Calculated properties

Compound & Symmetry & Method & Remark & top zone-centre optical mode [cm⁻¹] \\
\hline
ZrCu$_2$Sn & Fm-3m & PET-MAD-S 1.6 (machine-learned potential) & without LO-TO splitting & 171 \\